[G0W0 from r2SCAN, with the vacuum from r2SCAN] LaMgH5 (space group Cmcm), (111) face: E_vac − E_CBM (G_0W_0) = 2.62 eV, G₀W₀ ionization energy (IE) of the lowest-energy facet = 5.68 eV